r2SCAN predicts that ordered Hf0.75Zr0.25B [Cm, #8] has an average bond length from Hf to its 7 closest atoms of 2.558 angstrom and an average bond length from Zr to its 7 closest atoms of 2.566 angstrom.